DFT results

* monoclinic BaGd2Si2S8 (space group Cc, monoclinic): r2SCAN electrons per atom (filled shells, S 3p) 4.8, band centre from the valence band top (filled shells, S 3p) -2.05 eV
* BaMo3O10 (space group P21/c): r2SCAN electrons per atom (filled shells, Ba 5p) 5.9, band centre from the valence band top (filled shells, Ba 5p) -10.09 eV, electrons per atom (filled shells, Mo 4d) 3.3, band centre from the valence band top (filled shells, Mo 4d) -3.84 eV, electrons per atom (filled shells, O 2p) 4.8, band centre from the valence band top (filled shells, O 2p) -2.13 eV
* rhombohedral Mo3Cr3Si2 (space group R32, rhombohedral): r2SCAN electrons per atom (filled shells, Mo 4d) 5.4, band centre from the Fermi level (filled shells, Mo 4d) -3.14 eV, electrons per atom (filled shells, Cr 3d) 5.2, band centre from the Fermi level (filled shells, Cr 3d) -2.38 eV, electrons per atom (filled shells, Si 3p) 2.9, band centre from the Fermi level (filled shells, Si 3p) -4.41 eV
* tetragonal Rb3IrO6 (space group P4/mnc, tetragonal): r2SCAN electrons per atom (filled shells, Rb 4p) 6.0, band centre from the valence band top (filled shells, Rb 4p) -9.02 eV, electrons per atom (filled shells, Ir 5d) 5.5, band centre from the valence band top (filled shells, Ir 5d) -5.88 eV, electrons per atom (filled shells, O 2p) 4.8, band centre from the valence band top (filled shells, O 2p) -1.77 eV
* rhombohedral BiNiO3 (space group R3, rhombohedral): r2SCAN+U electrons per atom (filled shells, Bi 6s) 1.5, band centre from the valence band top (filled shells, Bi 6s) -9.05 eV, electrons per atom (filled shells, Bi 6p) 1.2, band centre from the valence band top (filled shells, Bi 6p) -4.68 eV, electrons per atom (filled shells, Ni 3d) 8.2, band centre from the valence band top (filled shells, Ni 3d) -3.19 eV
* orthorhombic K2PdAs2 (space group Cmcm, orthorhombic): r2SCAN+rVV10 electrons per atom (filled shells, As 4p) 3.9, band centre from the valence band top (filled shells, As 4p) -2.60 eV
* monoclinic Na2CoPt2O6 (space group C2/m, monoclinic): r2SCAN+U electrons per atom (filled shells, Co 3d) 7.2, band centre from the valence band top (filled shells, Co 3d) -2.47 eV, electrons per atom (filled shells, Pt 5d) 7.7, band centre from the valence band top (filled shells, Pt 5d) -3.68 eV, electrons per atom (filled shells, O 2p) 5.0, band centre from the valence band top (filled shells, O 2p) -3.70 eV
* hexagonal AgCoS2 (space group P6_3/mmc, hexagonal): r2SCAN electrons per atom (filled shells, Ag 4d) 9.8, band centre from the valence band top (filled shells, Ag 4d) -4.16 eV, electrons per atom (filled shells, Co 3d) 7.6, band centre from the valence band top (filled shells, Co 3d) -1.81 eV, electrons per atom (filled shells, S 3p) 4.6, band centre from the valence band top (filled shells, S 3p) -3.83 eV
* orthorhombic KPu2Cl7 (space group Cmmm, orthorhombic): r2SCAN+U electrons per atom (filled shells, K 3p) 6.0, band centre from the valence band top (filled shells, K 3p) -13.46 eV, electrons per atom (filled shells, Pu 6d) 1.8, electrons per atom (filled shells, Pu 5f) 5.2, band centre from the valence band top (filled shells, Pu 5f) -0.54 eV, electrons per atom (filled shells, Cl 3p) 5.4
* SrFe2F6 (space group C2/m): r2SCAN+U electrons per atom (filled shells, Fe 3d) 6.1, band centre from the valence band top (filled shells, Fe 3d) -3.42 eV, electrons per atom (filled shells, F 2p) 5.8, band centre from the valence band top (filled shells, F 2p) -5.35 eV
* cubic In3Te4 (space group P-43m, cubic): r2SCAN+rVV10 electrons per atom (filled shells, In 5s) 1.3, band centre from the Fermi level (filled shells, In 5s) -6.78 eV, electrons per atom (filled shells, In 5p) 1.7, electrons per atom (filled shells, Te 5s) 1.7, band centre from the Fermi level (filled shells, Te 5s) -12.36 eV, electrons per atom (filled shells, Te 5p) 4.3
* monoclinic Gd2AlGe6 (space group C2/m, monoclinic): r2SCAN electrons per atom (filled shells, Gd 5d) 2.2, band centre from the Fermi level (filled shells, Gd 5d) -3.03 eV, electrons per atom (filled shells, Gd 4f) 7.1, band centre from the Fermi level (filled shells, Gd 4f) -5.71 eV, electrons per atom (filled shells, Al 3p) 2.0, band centre from the Fermi level (filled shells, Al 3p) -5.24 eV
* Y6Zn5In (space group Immm): r2SCAN electrons per atom (filled shells, Y 4d) 2.4, band centre from the Fermi level (filled shells, Y 4d) -1.75 eV, electrons per atom (filled shells, Zn 3d) 9.9, band centre from the Fermi level (filled shells, Zn 3d) -7.18 eV, electrons per atom (filled shells, In 5s) 1.2, band centre from the Fermi level (filled shells, In 5s) -5.86 eV
* tetragonal YNiSb2 (space group P4/nmm, tetragonal): r2SCAN electrons per atom (filled shells, Y 4d) 2.2, band centre from the Fermi level (filled shells, Y 4d) -2.80 eV, electrons per atom (filled shells, Ni 3d) 9.0, band centre from the Fermi level (filled shells, Ni 3d) -1.83 eV, electrons per atom (filled shells, Sb 5s) 1.6, band centre from the Fermi level (filled shells, Sb 5s) -9.77 eV
* trigonal NbFe8Al3 (space group P3m1, trigonal): r2SCAN electrons per atom (filled shells, Nb 4d) 4.4, band centre from the Fermi level (filled shells, Nb 4d) -2.63 eV, electrons per atom (filled shells, Fe 3d) 6.8, band centre from the Fermi level (filled shells, Fe 3d) -2.46 eV, electrons per atom (filled shells, Al 3p) 2.5, band centre from the Fermi level (filled shells, Al 3p) -3.81 eV
* La2SeS2 (space group Cmc21): r2SCAN+rVV10 electrons per atom (filled shells, La 5d) 1.8, electrons per atom (filled shells, La 4f) 0.2, band centre from the valence band top (filled shells, La 4f) -1.60 eV, electrons per atom (filled shells, Se 4p) 4.6, band centre from the valence band top (filled shells, Se 4p) -1.56 eV, electrons per atom (filled shells, S 3p) 4.7